Simulation summary

Sn2AgCu3S4Se2 (P1, #1); PBE0 (remark: doubtful: it includes the strain energy of another functional's geometry); ΔE_mix vs. Cmc21 Ag2SnS2Se and Cmc21 Cu2SnS2Se 4.883 meV/atom